DFT results

At the r2SCAN with a full core hole level, an O atom (neighbours Zn at 2.05 Å (which has 4 O), Zn at 2.05 Å (4 O), In at 2.10 Å (5 O), In at 2.21 Å (5 O)) in low-density a-InGaZnO4 (ρ = 4.75 g/cm³) (sample 4, generated by quenching, no defect introduced, smeared by 1 eV, energy axis anchored to the peak position measured for ZnO) (remark: not checked against measurements; a learned potential made the glass) shows an oxygen K-edge photoabsorption cross section at peak 1 of 4 of 0.91 Mb, a σ_peak (O K-edge, 2nd of 4 peaks) of 0.98 Mb, an oxygen K-edge X-ray absorption cross section at peak 3 of 4 of 0.83 Mb and a σ_abs at the 4th of 4 O K-edge maxima of 0.41 Mb.